| crystal | space group | system | functional | remark | result |
|---|---|---|---|---|---|
| ordered Ge0.25Si0.75O2 | C2 | - | HSE06@PBE | - | theoretical largest gap near E_F 6.727 eV; theoretical energy gap between occupied and unoccupied states 6.727 eV |
| CdZnBr4 | C2/m | sheet, 1 layer | PBE+D3(BJ) | - | conduction band minimum below the vacuum level 3.72 eV |
| ordered AlP0.25As0.5Sb0.25 | P3m1 | (11-20) face, 8.2 Å thick film | vdW-DF-cx | - | theoretical bandgap energy 1.41 eV |
| PdNiSi | P3m1 | (11-20) face, 5.9 Å thick film | DFT-LDA | - | electronic DOS in a window of about ±0.2 eV centered on the Fermi energy 0.549 states/eV per atom |
| CdZnNF | P3m1 | - | GGA-PBEsol | - | electronic DOS in a window of about ±0.2 eV centered on the Fermi energy 0.205 states/eV per atom; avg. Fermi velocity v_F 2.929 10⁵ m/s; Voigt–Reuss–Hill shear modulus 18.91 GPa; aggregate Young's modulus Y (VRH) 52.66 GPa; second-order elastic constant C11 121.5 GPa; second-order elastic constant C12 92.38 GPa |
| PtNiGe2 | Pmn21 | (100) surface, 3.6 Å film | GGA-PBEsol | - | electronic DOS in a window of about ±0.4 eV centered on the Fermi energy 0.492 states/eV per atom |
| TiCoNiSi6 | I4mm | (100) surface, 3.6 Å film | r²SCAN | doubtful: it includes the strain energy of another functional's geometry | specific surface energy 1.48 J/m2 |
| In3PAsSb | Cm | (010) face, 8.7 Å thick film | WC | doubtful: it includes the strain energy of another functional's geometry | specific surface energy 0.53 J/m2 |
| CdHgZnTe3 | Imm2 | - | SevenNet-l3i5 (machine-learned potential) | - | bulk modulus B_0 37 GPa |
| NbWGe2Si2 | - | thin (100)-oriented layer, ~12 Å thick, indexed on the ordered crystal's axes | rev-vdW-DF2 | - | electronic DOS in a window of about ±0.2 eV centered on the Fermi energy 0.532 states/eV per atom |
| Ge3SSeTe | P3m1 | (11-20) face, 9.9 Å thick film | GGA-PBEsol | - | conduction band minimum below the vacuum level 4.20 eV |
| NaH | Fm-3m | (110) surface, 10.2 Å film | r²SCAN | - | slab thickness between the outermost nuclei 8.322 Å; separation of the closest pair of atoms 2.287 Å |
| CsGeBr2Cl | Cm | (010) face, 4.0 Å thick film | rSCAN | - | theoretical E_g (direct) 3.837 eV |
| BaCuNiAs2 | I-4m2 | (100) face, 8.4 Å thick film | DFT-LDA | - | workfunction 4.11 eV |
| ordered In0.6Al0.4As | R3m | - | r²SCAN+rVV10 | - | theoretical E_g (direct) 0.696 eV |
| Ti5Ga4 | P63/mcm | neutral Ga vacancy (8-fold site), 36-atom cell | r²SCAN+SOC | doubtful: the average over energy may be far from the value at the Fermi level itself, and can even change the other way | electronic DOS in a window of about ±0.4 eV centered on the Fermi energy 0.990 states/eV per atom |